{"formula": "AgZnInSe3", "sg": "C222_1", "xc": "a search for surface states (r2SCAN)", "remark": "may differ on a face or cut of like energy", "theoretical total in-gap energy width of surface states [eV]": 0.00, "theoretical energy by which filled surface states extend into the bandgap [eV]": 0.00, "theoretical energy depth to which empty surface states extend into the bandgap [eV]": 0.00}